First-principles data

VCo₄Zn₃ in P4/mmm (double counting: fixed, bands: r2scan, kelvin: 600) was studied in r2SCAN+DMFT at 600 K with a fixed double counting, paramagnetic, with an assumed rate for phonons (remark: with mostly assumed scattering), where its electrical resistivity at 600 K from dynamical mean-field theory equals 70 μΩ cm and its paramagnetic-state thermoelectric power at 600 K from dynamical mean-field theory equals 3 uV/K.
VCo in Pm3̄m was studied in r2SCAN+DMFT at 600 K with a fixed double counting, paramagnetic, with an assumed rate for phonons (remark: with mostly assumed scattering), where its electrical resistivity at 600 K from dynamical mean-field theory equals 35 μΩ cm.
Within r2SCAN+DMFT at 600 K with a fixed double counting, paramagnetic, with an assumed rate for phonons, Mn3Co4Si in I4/mmm (double counting: fixed, bands: r2scan, kelvin: 600) is found to have an electrical resistivity at 600 K from dynamical mean-field theory of 171 μΩ cm and a thermopower at 600 K from DMFT of 10.8 uV/K.
Hf₂ReMn₃ in P6₃/mmc was studied in r2SCAN+DMFT at 600 K with a fixed double counting, paramagnetic, with an assumed rate for phonons, where its electrical resistivity at 600 K from dynamical mean-field theory equals 83 μΩ cm and its paramagnetic-state thermoelectric power at 600 K from dynamical mean-field theory equals -1 uV/K.
Within r2SCAN+DMFT at 600 K with a fixed double counting, paramagnetic, with an assumed rate for phonons, Fe5Co4 in I4/mmm is found to have an electrical resistivity at 600 K from dynamical mean-field theory of 68.1 μΩ cm and a paramagnetic-state thermoelectric power at 600 K from dynamical mean-field theory of -3 uV/K.
Fe₅Co in P4/mmm was studied in r2SCAN+DMFT at 600 K with a fixed double counting, paramagnetic, with an assumed rate for phonons, where its electrical resistivity at 600 K from dynamical mean-field theory equals 69 μΩ cm and its paramagnetic-state thermoelectric power at 600 K from dynamical mean-field theory equals -1 uV/K.
Mn₂Ni₅Ge in Pbam was studied in r2SCAN+DMFT at 600 K with a fixed double counting, paramagnetic, with an assumed rate for phonons, where its electrical resistivity at 600 K from dynamical mean-field theory equals 136 μΩ cm and its thermopower at 600 K from DMFT equals 1 uV/K.
Within r2SCAN+DMFT at 600 K with a fixed double counting, paramagnetic, with an assumed rate for phonons, Cr₃MnAl₂ in P4mm (remark: with mostly assumed scattering) is found to have an electrical resistivity at 600 K from dynamical mean-field theory of 87 μΩ cm.
Mn₃Co₃Ga₂ in R3m (double counting: fixed, bands: r2scan, kelvin: 600) was studied in r2SCAN+DMFT at 600 K with a fixed double counting, paramagnetic, with an assumed rate for phonons, where its electrical resistivity at 600 K from dynamical mean-field theory equals 229.5 μΩ cm and its paramagnetic-state thermoelectric power at 600 K from dynamical mean-field theory equals -10 uV/K.
LiPd₇ in Fm3̄m was studied in r2SCAN+DMFT at 600 K with a fixed double counting, paramagnetic, with an assumed rate for phonons (remark: with mostly assumed scattering), where its electrical resistivity at 600 K from dynamical mean-field theory equals 22 μΩ cm and its thermopower at 600 K from DMFT equals -25.5 uV/K.